Calculated properties

rhombohedral aluminum carbide, (11-20)-oriented surface, film thickness 8.3 Å by SevenNet-l3i5 (machine-learned potential) -> surface formation energy 1.8 J m-2
BeZnSe2 (space group I-42d), Au_{Zn} center, site fraction 1/8 by r2SCAN+rVV10 (remark: doubtful) -> total spin moment per cell 0.333 μ_B, largest on-site spin moment 0.078 μ_B